Simulation summary

rutile TiO2 ((100) film clamped to the lattice of IrO2, space group Pnn2, the ideal rutile cell's axes) was studied in LDA (remark: not checked against measurements), where its unit cell parameter a equals 4.485 angstrom, its cell parameter along the b axis equals 4.440 angstrom, its lattice parameter c equals 3.140 angstrom and its volume per f.u. equals 31.25 Å^3.

A Si atom (in Cl2Si; bonded to 2 Cl, and to 2 O of the surface) of reacted SiCl4 (split into Cl2Si (on O) and 2 × Cl (on Al)) on bare amorphous Al2O3 (coverage 0.90 per nm²) was studied in HSE06 ΔSCF on r2SCAN+rVV10 geometries (remark: its lab check passed, but had no case like this; one small patch, and a learned potential made the glass; other products may be lower), where its Si 2p3/2 core ionization energy (relative to the vacuum level of the surface with no adsorbate, calibrated using one experimental peak) equals 109.79 eV.